Relaxed structures from a DFT study of Ga on Si's site at the Frank partial of vacancy type in Si (Fd-3m)

They can include metastable forms and reference structures, such as a clean host or a free molecule. Learned potentials proposed many of the starting structures, and made any amorphous part.

The defect in the dipole's cell (GaSi615, net moment 1 μB), relaxed in r2SCAN:
616
Lattice="21.269 -20.057 -2.2998 19.0102 20.057 1.6686 0 0 15.3992" pbc="T T T"
Si 34.03 -6.041 -0.578
Si 34.03 -3.643 -0.594
Si 29.584 -3.129 -0.597
Si 36.268 -2.788 -0.609
Si 31.857 -7.052 -0.549
Si 22.997 -13.385 -0.359
Si 23.029 -11.032 -0.365
Si 29.716 -10.598 -0.446
Si 25.257 -10.16 -0.395
Si 25.29 -7.801 -0.397
Si 20.737 -7.299 -0.359
Si 27.48 -6.796 -0.436
Si 20.729 -4.993 -0.356
Si 27.51 -4.418 -0.426
Si 22.929 -4.219 -0.367
Si 18.601 -1.136 -0.372
Si 18.434 -17.277 -0.332
Si 20.709 -16.524 -0.342
Si 20.741 -14.174 -0.338
Si 16.184 -13.32 -0.299
Si 16.2 -10.958 -0.293
Si 18.481 -10.341 -0.328
Si 18.497 -8.023 -0.337
Si 14.02 -6.88 -0.294
Si 14.037 -4.546 -0.331
Si 16.343 -4.169 -0.346
Si 22.754 -1.94 -0.304
Si 11.762 -9.713 -0.194
Si 11.731 -7.325 -0.163
Si 24.863 -1.119 -0.243
Si 24.802 1.148 -0.158
Si 7.36 -6.053 -0.083
Si 7.393 -3.635 -0.041
Si 9.663 -2.886 -0.047
Si 2.816 -0.382 0.047
Si 27.068 1.424 -0.021
Si 7.314 0.438 0.133
Si 9.549 -0.348 0.242
Si 30.59 0.437 1.056
Si 32.859 -0.42 1.241
Si 30.705 -3.889 1.348
Si 32.879 -2.861 1.329
Si 13.182 -1.367 1.273
Si 39.694 -0.38 1.311
Si 37.443 0.395 1.29
Si 30.713 -6.32 1.375
Si 15.461 -1.138 1.429
Si 30.605 2.941 1.359
Si 32.882 3.662 1.371
Si 32.92 6.08 1.411
Si 26.37 -13.258 1.538
Si 26.397 -10.882 1.525
Si 28.578 -9.883 1.484
Si 28.611 -7.495 1.479
Si 24.127 -7.138 1.536
Si 24.128 -4.809 1.547
Si 26.321 -3.863 1.523
Si 15.437 1.127 1.526
Si 28.557 7.357 1.488
Si 28.524 9.744 1.519
Si 21.86 -17.288 1.58
Si 24.119 -16.49 1.571
Si 17.318 -14.124 1.617
Si 24.142 -14.127 1.563
Si 19.596 -13.423 1.591
Si 19.624 -11.083 1.591
Si 21.879 -10.316 1.564
Si 15.112 -10.092 1.64
Si 21.899 -7.982 1.561
Si 15.109 -7.748 1.626
Si 17.399 -7.24 1.591
Si 17.421 -4.943 1.579
Si 19.64 -4.226 1.573
Si 12.967 -3.654 1.593
Si 19.616 -1.92 1.562
Si 21.761 -1.15 1.62
Si 17.545 1.949 1.6
Si 26.258 4.569 1.647
Si 26.27 6.904 1.613
Si 21.802 10.358 1.65
Si 24.083 10.979 1.616
Si 24.096 13.341 1.626
Si 12.839 -10.642 1.714
Si 26.109 -1.567 1.664
Si 21.715 1.15 1.676
Si 17.362 4.228 1.676
Si 23.954 4.187 1.653
Si 12.776 4.421 1.738
Si 19.562 5.005 1.665
Si 19.55 7.312 1.674
Si 14.993 7.808 1.714
Si 21.789 8.039 1.653
Si 15.023 10.169 1.718
Si 17.251 11.043 1.688
Si 17.278 13.396 1.688
Si 19.534 14.187 1.666
Si 19.561 16.537 1.675
Si 21.835 17.291 1.665
Si 8.415 -6.997 1.825
Si 10.659 -6.369 1.787
Si 10.663 -3.95 1.836
Si 23.861 1.915 1.772
Si 12.803 6.799 1.754
Si 10.565 10.599 1.771
Si 3.976 -3.552 1.913
Si 6.247 -2.803 1.901
Si 27.719 0.168 1.887
Si 3.995 2.8 1.947
Si 10.694 3.146 1.933
Si 6.231 3.66 1.936
Si 6.242 6.054 1.911
Si 8.42 7.055 1.878
Si 6.195 -0.389 2.031
Si 3.957 0.407 1.983
Si 10.568 0.68 2.224
Ga 29.746 -0.72 3.084
Si 12.609 -0.118 3.14
Si 34.035 -3.644 3.249
Si 36.272 -2.787 3.236
Si 36.295 -0.393 3.197
Si 34.049 0.406 3.161
Si 31.857 -7.052 3.3
Si 34.031 -6.042 3.268
Si 29.547 -3.196 3.288
Si 34.021 2.822 3.281
Si 36.294 3.568 3.267
Si 29.634 3.986 3.348
Si 29.715 -10.596 3.404
Si 27.469 -6.819 3.418
Si 27.492 -4.454 3.435
Si 16.458 -1.9 3.374
Si 14.227 1.584 3.446
Si 29.63 6.402 3.389
Si 31.873 7.028 3.353
Si 18.436 -17.277 3.516
Si 20.71 -16.525 3.507
Si 20.741 -14.175 3.512
Si 22.996 -13.387 3.491
Si 23.026 -11.036 3.485
Si 18.486 -10.337 3.522
Si 25.254 -10.168 3.456
Si 18.502 -8.019 3.512
Si 25.283 -7.812 3.456
Si 20.742 -7.295 3.491
Si 20.736 -4.988 3.493
Si 14.038 -4.546 3.519
Si 16.344 -4.169 3.503
Si 22.939 -4.214 3.483
Si 22.789 -1.933 3.538
Si 18.601 -1.137 3.475
Si 18.552 1.163 3.528
Si 25.18 7.772 3.542
Si 25.175 10.117 3.532
Si 27.448 10.672 3.462
Si 16.192 -13.315 3.552
Si 16.204 -10.954 3.557
Si 14.02 -6.88 3.556
Si 24.91 -1.12 3.599
Si 20.696 1.935 3.588
Si 27.337 3.664 3.569
Si 13.977 3.869 3.637
Si 20.658 4.241 3.585
Si 16.165 4.821 3.611
Si 22.876 4.96 3.578
Si 16.161 7.148 3.63
Si 22.892 7.259 3.573
Si 18.387 7.996 3.604
Si 18.403 10.328 3.607
Si 13.88 10.889 3.649
Si 20.657 11.099 3.58
Si 13.904 13.267 3.641
Si 20.682 13.438 3.585
Si 16.132 14.138 3.616
Si 22.959 14.141 3.559
Si 16.15 16.502 3.612
Si 18.409 17.3 3.602
Si 11.762 -9.713 3.657
Si 11.731 -7.325 3.687
Si 24.912 1.144 3.689
Si 11.667 7.494 3.692
Si 11.703 9.883 3.689
Si 7.36 -6.053 3.766
Si 7.392 -3.635 3.808
Si 9.662 -2.886 3.803
Si 9.561 6.323 3.802
Si 2.817 -0.381 3.896
Si 0.568 0.392 3.873
Si 27.212 1.354 3.852
Si 7.367 2.875 3.865
Si 9.549 3.892 3.851
Si 7.312 0.439 3.982
Si 9.548 -0.348 4.091
Si 30.795 0.411 5
Si 13.182 -1.367 5.122
Si 32.997 -0.42 5.099
Si 37.445 0.395 5.135
Si 30.726 -6.336 5.239
Si 30.732 -3.916 5.19
Si 32.904 -2.864 5.175
Si 39.695 -0.379 5.157
Si 30.637 2.928 5.243
Si 32.898 3.671 5.228
Si 28.579 -9.884 5.338
Si 28.615 -7.496 5.333
Si 15.46 -1.138 5.277
Si 32.93 6.085 5.263
Si 28.559 7.356 5.337
Si 21.861 -17.288 5.43
Si 24.12 -16.49 5.422
Si 24.142 -14.127 5.413
Si 19.599 -13.421 5.442
Si 26.371 -13.258 5.389
Si 19.625 -11.083 5.442
Si 26.398 -10.882 5.377
Si 21.879 -10.316 5.415
Si 21.898 -7.984 5.413
Si 17.4 -7.24 5.44
Si 24.124 -7.14 5.389
Si 17.422 -4.942 5.428
Si 24.123 -4.813 5.404
Si 19.642 -4.225 5.421
Si 26.312 -3.87 5.383
Si 12.967 -3.654 5.442
Si 19.625 -1.919 5.403
Si 15.436 1.128 5.375
Si 17.544 1.949 5.447
Si 28.524 9.743 5.369
Si 17.323 -14.121 5.469
Si 15.112 -10.092 5.49
Si 15.11 -7.748 5.476
Si 26.091 -1.578 5.545
Si 21.772 -1.151 5.458
Si 21.734 1.149 5.507
Si 17.362 4.228 5.524
Si 23.957 4.182 5.499
Si 26.26 4.561 5.489
Si 19.562 5.006 5.513
Si 26.273 6.898 5.457
Si 19.55 7.312 5.523
Si 21.789 8.039 5.501
Si 21.802 10.358 5.498
Si 17.251 11.043 5.537
Si 24.083 10.979 5.465
Si 24.095 13.342 5.475
Si 17.278 13.396 5.536
Si 19.534 14.187 5.514
Si 19.561 16.537 5.523
Si 21.835 17.291 5.513
Si 12.839 -10.643 5.564
Si 10.659 -6.368 5.637
Si 23.887 1.909 5.595
Si 12.776 4.421 5.587
Si 12.803 6.799 5.604
Si 14.992 7.808 5.563
Si 15.023 10.168 5.567
Si 10.565 10.6 5.62
Si 8.415 -6.997 5.675
Si 10.663 -3.95 5.686
Si 8.42 7.056 5.728
Si 3.976 -3.552 5.763
Si 6.247 -2.802 5.75
Si 3.957 0.407 5.833
Si 3.995 2.8 5.796
Si 10.694 3.146 5.782
Si 6.231 3.66 5.787
Si 6.242 6.054 5.761
Si 6.195 -0.389 5.881
Si 27.714 0.121 5.868
Si 10.567 0.68 6.073
Si 29.739 -0.666 6.819
Si 12.608 -0.118 6.989
Si 34.112 0.407 7.031
Si 34.038 -6.048 7.12
Si 34.046 -3.652 7.097
Si 29.599 -3.141 7.1
Si 36.281 -2.789 7.088
Si 36.337 -0.395 7.066
Si 34.038 2.823 7.134
Si 36.305 3.571 7.12
Si 31.866 -7.064 7.157
Si 16.462 -1.9 7.22
Si 29.628 3.987 7.195
Si 29.627 6.402 7.241
Si 31.872 7.026 7.203
Si 22.999 -13.384 7.341
Si 23.03 -11.032 7.336
Si 29.716 -10.6 7.256
Si 25.259 -10.16 7.307
Si 25.292 -7.8 7.306
Si 20.737 -7.298 7.342
Si 27.482 -6.795 7.268
Si 20.729 -4.992 7.345
Si 27.515 -4.416 7.283
Si 22.929 -4.217 7.336
Si 18.606 -1.136 7.318
Si 14.226 1.584 7.294
Si 27.447 10.672 7.311
Si 18.443 -17.276 7.37
Si 20.715 -16.523 7.359
Si 20.744 -14.172 7.363
Si 16.187 -13.321 7.401
Si 16.2 -10.959 7.407
Si 18.482 -10.341 7.372
Si 18.498 -8.022 7.363
Si 14.02 -6.879 7.406
Si 14.038 -4.545 7.368
Si 16.344 -4.169 7.352
Si 22.762 -1.936 7.395
Si 18.561 1.164 7.368
Si 20.708 1.934 7.422
Si 27.325 3.676 7.419
Si 20.658 4.24 7.431
Si 22.875 4.958 7.423
Si 22.892 7.257 7.419
Si 25.181 7.77 7.387
Si 25.175 10.115 7.38
Si 20.657 11.099 7.428
Si 20.682 13.438 7.434
Si 22.959 14.142 7.408
Si 11.761 -9.713 7.506
Si 11.731 -7.325 7.537
Si 24.87 -1.114 7.459
Si 13.976 3.869 7.486
Si 16.165 4.821 7.459
Si 16.16 7.148 7.479
Si 11.668 7.493 7.542
Si 18.387 7.996 7.452
Si 11.703 9.883 7.539
Si 18.403 10.329 7.456
Si 13.881 10.888 7.498
Si 13.905 13.266 7.489
Si 16.133 14.138 7.464
Si 16.152 16.502 7.459
Si 18.41 17.3 7.45
Si 7.359 -6.052 7.615
Si 24.846 1.152 7.56
Si 7.392 -3.634 7.658
Si 9.662 -2.886 7.652
Si 2.816 -0.381 7.745
Si 0.568 0.392 7.723
Si 27.122 1.384 7.723
Si 7.367 2.875 7.715
Si 9.549 3.892 7.701
Si 9.561 6.323 7.652
Si 7.312 0.439 7.832
Si 9.549 -0.348 7.942
Si 30.738 0.361 8.795
Si 32.973 -0.424 8.914
Si 30.736 -3.887 9.033
Si 32.914 -2.863 9.02
Si 13.185 -1.367 8.971
Si 39.71 -0.38 9.016
Si 37.468 0.396 8.999
Si 30.723 -6.32 9.077
Si 15.464 -1.138 9.124
Si 30.622 2.907 9.074
Si 32.89 3.657 9.073
Si 32.923 6.077 9.111
Si 26.371 -13.257 9.239
Si 26.399 -10.88 9.226
Si 28.579 -9.88 9.186
Si 28.617 -7.49 9.181
Si 24.124 -7.138 9.237
Si 26.312 -3.86 9.227
Si 15.439 1.128 9.219
Si 28.555 7.358 9.187
Si 28.523 9.744 9.218
Si 21.862 -17.288 9.282
Si 24.121 -16.49 9.273
Si 17.32 -14.124 9.318
Si 24.143 -14.126 9.263
Si 19.597 -13.423 9.292
Si 19.624 -11.084 9.292
Si 21.878 -10.316 9.265
Si 15.11 -10.095 9.34
Si 21.898 -7.983 9.262
Si 15.107 -7.75 9.325
Si 17.397 -7.242 9.29
Si 17.418 -4.944 9.278
Si 24.124 -4.811 9.25
Si 19.636 -4.227 9.272
Si 12.968 -3.653 9.292
Si 19.61 -1.921 9.257
Si 21.752 -1.149 9.314
Si 17.548 1.949 9.289
Si 26.251 4.571 9.338
Si 26.267 6.905 9.308
Si 21.788 8.039 9.347
Si 21.801 10.358 9.347
Si 24.082 10.98 9.312
Si 24.095 13.342 9.324
Si 12.836 -10.645 9.413
Si 26.072 -1.571 9.393
Si 21.7 1.151 9.366
Si 17.362 4.227 9.373
Si 23.948 4.188 9.351
Si 12.777 4.421 9.437
Si 19.561 5.005 9.36
Si 19.55 7.312 9.371
Si 14.993 7.808 9.413
Si 15.023 10.168 9.417
Si 17.251 11.043 9.387
Si 17.279 13.396 9.386
Si 19.535 14.187 9.364
Si 19.562 16.537 9.372
Si 21.835 17.291 9.363
Si 8.414 -6.995 9.524
Si 10.659 -6.368 9.486
Si 10.663 -3.949 9.535
Si 23.84 1.918 9.459
Si 12.803 6.799 9.454
Si 10.569 10.592 9.476
Si 3.975 -3.552 9.613
Si 6.247 -2.802 9.601
Si 3.994 2.8 9.647
Si 10.695 3.145 9.632
Si 6.231 3.659 9.637
Si 6.242 6.053 9.611
Si 8.42 7.053 9.579
Si 6.193 -0.389 9.732
Si 27.686 0.133 9.707
Si 3.954 0.406 9.684
Si 10.57 0.679 9.924
Si 29.713 -0.669 10.65
Si 12.614 -0.117 10.839
Si 34.046 -3.65 10.949
Si 29.589 -3.138 10.947
Si 36.28 -2.788 10.937
Si 36.316 -0.393 10.907
Si 34.081 0.406 10.866
Si 31.861 -7.05 11.002
Si 34.037 -6.045 10.969
Si 34.031 2.821 10.982
Si 36.301 3.569 10.968
Si 29.621 3.977 11.035
Si 29.717 -10.597 11.104
Si 27.481 -6.794 11.116
Si 27.51 -4.415 11.128
Si 16.456 -1.901 11.072
Si 14.234 1.584 11.143
Si 29.624 6.397 11.085
Si 31.868 7.023 11.051
Si 18.435 -17.278 11.22
Si 20.71 -16.525 11.209
Si 20.741 -14.174 11.212
Si 22.998 -13.384 11.191
Si 23.029 -11.032 11.185
Si 18.481 -10.342 11.221
Si 25.258 -10.16 11.156
Si 18.497 -8.023 11.212
Si 25.291 -7.8 11.154
Si 20.736 -7.299 11.191
Si 20.728 -4.993 11.193
Si 14.036 -4.546 11.218
Si 16.342 -4.17 11.202
Si 22.928 -4.217 11.183
Si 22.75 -1.938 11.245
Si 18.598 -1.136 11.173
Si 18.541 1.164 11.222
Si 25.175 7.777 11.236
Si 25.173 10.121 11.229
Si 27.446 10.675 11.159
Si 16.185 -13.322 11.25
Si 16.199 -10.959 11.257
Si 14.019 -6.88 11.255
Si 24.855 -1.113 11.306
Si 20.681 1.937 11.279
Si 27.317 3.68 11.264
Si 13.978 3.868 11.336
Si 20.652 4.243 11.283
Si 16.167 4.82 11.31
Si 22.868 4.964 11.274
Si 16.162 7.147 11.329
Si 22.888 7.262 11.27
Si 18.388 7.995 11.303
Si 18.404 10.328 11.306
Si 13.883 10.886 11.349
Si 20.658 11.098 11.279
Si 13.909 13.264 11.342
Si 20.682 13.437 11.284
Si 16.136 14.136 11.316
Si 22.959 14.141 11.259
Si 16.155 16.5 11.312
Si 18.413 17.3 11.302
Si 11.76 -9.713 11.355
Si 11.73 -7.326 11.386
Si 24.827 1.152 11.405
Si 11.669 7.49 11.394
Si 11.706 9.879 11.393
Si 7.359 -6.053 11.466
Si 7.392 -3.635 11.508
Si 9.662 -2.886 11.502
Si 9.562 6.322 11.502
Si 2.817 -0.382 11.601
Si 0.569 0.392 11.583
Si 27.101 1.391 11.565
Si 7.367 2.874 11.565
Si 9.55 3.891 11.552
Si 7.313 0.438 11.681
Si 9.549 -0.348 11.791
Si 30.722 0.371 12.621
Si 13.184 -1.366 12.822
Si 32.954 -0.423 12.761
Si 30.719 -6.316 12.927
Si 30.728 -3.881 12.884
Si 32.907 -2.861 12.869
Si 39.689 -0.38 12.868
Si 37.435 0.394 12.852
Si 30.616 2.912 12.918
Si 32.885 3.658 12.921
Si 28.579 -9.88 13.034
Si 28.616 -7.49 13.028
Si 15.462 -1.138 12.978
Si 32.92 6.077 12.96
Si 28.552 7.36 13.031
Si 21.861 -17.288 13.131
Si 24.12 -16.49 13.122
Si 24.142 -14.126 13.112
Si 19.594 -13.424 13.141
Si 26.371 -13.256 13.088
Si 19.623 -11.085 13.141
Si 26.399 -10.88 13.075
Si 21.877 -10.317 13.114
Si 21.897 -7.984 13.111
Si 17.397 -7.242 13.14
Si 24.124 -7.139 13.085
Si 17.418 -4.945 13.128
Si 24.122 -4.811 13.098
Si 19.636 -4.227 13.121
Si 26.31 -3.86 13.074
Si 12.967 -3.653 13.142
Si 19.608 -1.922 13.109
Si 15.438 1.128 13.076
Si 17.546 1.949 13.15
Si 28.522 9.746 13.065
Si 17.316 -14.126 13.167
Si 15.11 -10.094 13.189
Si 15.107 -7.75 13.175
Si 26.062 -1.571 13.233
Si 21.75 -1.15 13.167
Si 21.685 1.15 13.213
Si 17.361 4.228 13.225
Si 23.942 4.191 13.199
Si 26.244 4.582 13.18
Si 19.561 5.005 13.214
Si 26.263 6.913 13.155
Si 19.55 7.312 13.223
Si 21.788 8.039 13.201
Si 21.801 10.358 13.199
Si 17.252 11.043 13.238
Si 24.083 10.979 13.165
Si 24.095 13.342 13.175
Si 17.279 13.395 13.238
Si 19.535 14.186 13.216
Si 19.561 16.537 13.225
Si 21.835 17.291 13.215
Si 12.837 -10.644 13.262
Si 10.659 -6.368 13.337
Si 23.821 1.921 13.301
Si 12.778 4.418 13.287
Si 12.805 6.796 13.305
Si 14.994 7.807 13.264
Si 15.024 10.168 13.269
Si 10.566 10.6 13.322
Si 8.415 -6.997 13.374
Si 10.663 -3.949 13.385
Si 8.421 7.055 13.428
Si 3.976 -3.553 13.464
Si 6.247 -2.803 13.451
Si 27.668 0.139 13.539
Si 3.959 0.407 13.535
Si 3.996 2.8 13.497
Si 10.695 3.144 13.482
Si 6.231 3.66 13.487
Si 6.242 6.054 13.461
Si 6.197 -0.39 13.582
Si 10.568 0.679 13.773
Si 29.694 -0.654 14.478
Si 12.61 -0.118 14.69
Si 34.025 0.403 14.736
Si 36.281 -0.394 14.768
Si 34.019 2.82 14.833
Si 36.293 3.566 14.818
Si 16.458 -1.9 14.924
Si 29.615 3.996 14.876
Si 29.621 6.408 14.93
Si 31.867 7.025 14.9
Si 14.228 1.583 14.996
Si 27.447 10.672 15.01
Si 18.552 1.164 15.08
Si 20.696 1.935 15.142
Si 27.312 3.706 15.105
Si 20.655 4.241 15.136
Si 22.872 4.962 15.129
Si 22.891 7.26 15.123
Si 25.179 7.772 15.092
Si 25.174 10.117 15.082
Si 20.658 11.098 15.13
Si 20.682 13.437 15.135
Si 22.96 14.141 15.11
Si 13.977 3.868 15.187
Si 16.166 4.82 15.161
Si 16.161 7.147 15.18
Si 11.668 7.492 15.241
Si 18.388 7.995 15.154
Si 11.704 9.883 15.239
Si 18.404 10.328 15.157
Si 13.881 10.889 15.199
Si 13.905 13.268 15.193
Si 16.132 14.138 15.167
Si 16.149 16.503 15.165
Si 18.408 17.3 15.154
Si 0.567 0.392 15.426
Si 7.368 2.875 15.414
Si 9.55 3.891 15.401
Si 9.562 6.322 15.351
